When MnCdS2 (Cm, No. 8) (biaxial ε∥ = -0.5%, (100) plane) is calculated with MACE-MPA-0 (machine-learned potential), the volume is 24 Å³/atom.
When HgCd3S2Te2 (Pmm2, No. 25) is calculated with PET-MAD-S 1.6 (machine-learned potential), the bulk modulus is 47 GPa.
When Hf3Zr2TiAu6 (Cmm2) is calculated with PET-MAD-S 1.6 (machine-learned potential), the shear modulus (Hill average) is 56.84 GPa, the Young's modulus (Hill average) is 148.2 GPa, the Poisson's ratio (Hill average) is 0.304, the longitudinal speed of sound in a polycrystal is 3.788 km/s, the transverse speed of sound in a polycrystal is 2.010 km/s and the elastic Debye temperature is 249.9 K.
When Ni7Nb (P-6m2, No. 187) is calculated with HSE06 (remark: without LO-TO splitting), the top optical phonon is 286 cm-1.
We ran MACE-MPA-0 (machine-learned potential) on Pt2NiAuAl6 (P3m1) and found that its shear modulus (Hill average) is 67.04 GPa, its Young's modulus (Hill average) is 174.1 GPa, its elastic constant C11 is 220.3 GPa, its elastic constant C12 is 97.38 GPa, its elastic constant C13 is 99.34 GPa and its elastic constant C33 is 266.3 GPa.
We ran PBEsol on VAgS2 (P63/mmc, No. 194) and found that its density is 5.653 g/cm³, its mean distance to the nearest neighbour is 2.342 Å, its lattice constant a is 3.130 Å, its lattice constant c is 15.44 Å and its mean distance from the V site to its 6 nearest neighbours is 2.324 Å.
We ran SCAN on Hf2TiW3C2 (P3m1) (+0.75% biaxial strain in the (0001) plane) and found that its density of states within about 0.2 eV of the Fermi level is 0.904 states/eV per atom.
We ran PBEsol on SnZnCu2SSe3 (P1, No. 1) (under uniaxial strain of -1.5% in the [001] direction) and found that its volume is 22 Å³/atom.